Calculations on Ca2 Mg1 Pt2 in Immm (r2SCAN-relaxed structure, a < b < c) with r2SCAN + spin-orbit coupling yield a Sharvin conductance per unit area through the (111) plane of 0.505 ×10¹⁵ S/m². Calculations on Zr5Sn3C in P63/mcm (r2SCAN structure) with LAK yield a Sharvin conductance per unit area through the (0001) plane of 0.437 ×10¹⁵ S/m², a Sharvin conductance per unit area through the (10-10) plane of 0.255 ×10¹⁵ S/m², a Sharvin conductance per unit area through the (11-20) plane of 0.258 ×10¹⁵ S/m² and a Sharvin conductance per unit area through the (10-11) plane of 0.392 ×10¹⁵ S/m². Calculations on Sr1 Tl2 in P63/mmc (at the r2SCAN equilibrium geometry) with GGA-PBEsol yield a Sharvin conductance per unit area through the (0001) plane of 0.203 ×10¹⁵ S/m², a Sharvin conductance per unit area through the (10-10) plane of 0.207 ×10¹⁵ S/m², a Sharvin conductance per unit area through the (11-20) plane of 0.210 ×10¹⁵ S/m² and a Sharvin conductance per unit area through the (10-11) plane of 0.210 ×10¹⁵ S/m². Calculations on Ge1 Hf1 Ir1 in Pnma (geometry optimized at the r²SCAN level, axis convention b < a < c) with r2SCAN + spin-orbit coupling yield a Sharvin conductance per unit area through the (111) plane of 0.353 ×10¹⁵ S/m². Calculations on B2 YIn in Pm-3m (at the r2SCAN equilibrium geometry) with r²SCAN yield a Sharvin conductance per unit area through the (001) plane of 0.325 ×10¹⁵ S/m², a Sharvin conductance per unit area through the (110) plane of 0.338 ×10¹⁵ S/m² and a Sharvin conductance per unit area through the (111) plane of 0.335 ×10¹⁵ S/m². With HSE, we obtain for Zr3As2 in Pnma (r2SCAN structure, axes b < c < a) a Sharvin conductance per unit area through the (001) plane of 0.243 ×10¹⁵ S/m², a Sharvin conductance per unit area through the (100) plane of 0.227 ×10¹⁵ S/m², a Sharvin conductance per unit area through the (010) plane of 0.205 ×10¹⁵ S/m², a Sharvin conductance per unit area through the (110) plane of 0.209 ×10¹⁵ S/m², a Sharvin conductance per unit area through the (101) plane of 0.247 ×10¹⁵ S/m² and a Sharvin conductance per unit area through the (011) plane of 0.214 ×10¹⁵ S/m². With HSE, we obtain for Ga7 Rb1 in R-3m (at the r2SCAN equilibrium geometry) a Sharvin conductance per unit area through the (0001) plane of 0.0526 ×10¹⁵ S/m², a Sharvin conductance per unit area through the (10-10) plane of 0.181 ×10¹⁵ S/m², a Sharvin conductance per unit area through the (11-20) plane of 0.183 ×10¹⁵ S/m² and a Sharvin conductance per unit area through the (10-11) plane of 0.177 ×10¹⁵ S/m². With r²SCAN, we obtain for Ge4 Lu3 in Cmcm (r2SCAN-relaxed structure, a < b < c) a Sharvin conductance per unit area through the (111) plane of 0.307 ×10¹⁵ S/m².